We ran a calculation of effective masses (r²SCAN on HSE06's structure, without spin-orbit coupling) on rhombohedral lanthanum aluminate in R-3c, rhombohedral and found that its ⟨m_h*⟩ is 1.80 m_0, its electron density-of-states effective mass is 1.32 m_0, its electron effective mass in the lightest direction is 0.84 m_0, its electron effective mass in the heaviest direction is 0.86 m_0, its CB to CB+1 separation ΔE at the CBM k-point is 0.00 eV and its m*_DOS,h is 5.66 m_0. We ran r²SCAN on Sr5Au2O8 in I4/mmm, tetragonal and found that its high-frequency dielectric constant is 4.27, its frequency of the lowest Γ-point optical mode is 78 cm⁻¹ and its wavenumber of the highest vibrational mode at the Brillouin zone center with TO–LO splitting is 619 cm⁻¹. When AcRhH3 in Pm-3m, cubic is calculated with PBEsol, harmonic, the lowest non-acoustic phonon frequency at Γ using the PBEsol functional (negative values denote imaginary modes) is 97 cm⁻¹, the highest zone-centre vibrational frequency in PBEsol neglecting LO–TO splitting is 911 cm⁻¹, the PBEsol frequency of the softest cell-doubling mode (negative values denote imaginary modes) is 56 cm⁻¹, the most negative imaginary-mode wavenumber calculated with the PBEsol functional (0 if none) is 0 cm⁻¹, the maximum phonon frequency (PBEsol) is 912 cm⁻¹ and the average phonon wavenumber in GGA-PBEsol is 502 cm⁻¹. When MgCdSnSe4 in Pnma, orthorhombic is calculated with r²SCAN, the cell volume per atom is 26.4 Å^3/atom.